Calculated properties

Task: estimate the r2SCAN+rVV10 result for H-adsorbed Ni(100) (θ = 8.3 H/nm², initially adsorbate-free surface) (0.96 nm² cell) (remark: from a provisional projection).
Answer: H-Ni ICOHP (avg.), added H attached to 4 Ni -1.15 eV and mean ICOBI per H–Ni bond, added H with 4 Ni neighbours 0.16